{"compound": "V3RhS4", "space_group": "C2/m", "method": "r2SCAN meta-GGA", "heat of formation [eV atom⁻¹]": -1.0}
{"compound": "Co3Ti2Si(11-20)", "space_group": "P63/mmc", "method": "r2SCAN meta-GGA", "vacuum work function [eV]": 4.4}